* TiCo4Ge3 (space group I4/mmm, No. 139): r2SCAN (remark: doubtful) bulk modulus 184 GPa
* Pb5C2Ge2Sn (space group R3m, No. 160): optB88-vdW volume 27.9 Å^3/atom
* CdHg2Zn2S5 (space group R3m): HISS+SOC volume 22.8 Å^3/atom
* ScRhZn3Cd (space group R3m, No. 160): r2SCAN volume 15.6 Å^3/atom